Compound & Symmetry & Case & Theory & Energy of substitution [eV] \\
\hline
tetragonal MnTiSc2Si2 & No. 115 & Cr dopant on a Mn site, 1-in-4 replacement & SevenNet-l3i5 (machine-learned potential) & 0.14 \\